Calculated properties

## LuInGa2O6 (space group P-3m1)
DFT-PBEsol results
remark: without LO-TO splitting
highest Γ-point phonon frequency: 681 1/cm

## CsCl-type CoHf
DFT-PBEsol results
remark: not the ground state
density of states within about 0.2 eV of the Fermi energy: 1.086 states/eV per atom
⟨v_F⟩: 4.064 10⁵ m/s
spin polarization near the Fermi level: -11.43 %
highest spin magnetic moment among all atomic sites: 0.298 μ_B

## SbBr4 (space group Imma), on the lattice of SbI4
PBE+D3(BJ) results
density of states within about 0.4 eV of the Fermi energy: 0.610 states/eV per atom

## GaBP2 (space group R3m), on the lattice of AlBP2
DFT (LDA) results
G_H: 82.27 GPa
Young's modulus (Voigt–Reuss–Hill average): 197.9 GPa
single-crystal elastic constant C11: 216.2 GPa
single-crystal elastic constant C12: 51.12 GPa
single-crystal elastic constant C13: 47.21 GPa

## ordered InSe0.5S0.5 (space group P3m1), P3m1 order with 33% unlike pairs
PBE+D3(BJ) results
heat of formation: -0.53 eV atom⁻¹

## cubic CsSnBr3, +1.2% biaxial strain in the (111) plane
DFT-PBEsol results
E(ε) − E(0): 0.780 meV per atom
half-trace of the in-plane stress tensor (compression negative): 0.274 GPa

## Hf3ZrN4 (space group I4/mmm), +1.2% biaxial strain in the (110) plane
DFT-PBE results
density of states within about 0.2 eV of the Fermi energy: 0.318 states/eV per atom
E(ε) − E(0): 5.056 meV per atom
half-trace of the in-plane stress tensor (compression negative): 5.828 GPa

## YNbPtZn (space group Pm), +1% biaxial strain in the (001) plane
CHGNet 0.3.0 (machine-learned potential) results
remark: doubtful: it relaxed to a cell whose proportions differ from the given one's by over 8%
cell volume per atom: 19.9 A^3/atom